DFT results

[LDA] MgYCu2 [Fm-3m]: E_f = -0.19 eV per atom
[PET-OMAD-S (machine-learned potential)] Zn3Cd3Te5Se [Cm] (remark: doubtful: it includes the strain energy of another functional's geometry): E_f = -0.31 eV per atom
[r2SCAN] FeCu2Sn4 [I4/mmm]: E_f = 0.36 eV per atom
[r2SCAN] intermetallic Ta3CuAl2 [Pm]: E_f = -0.04 eV per atom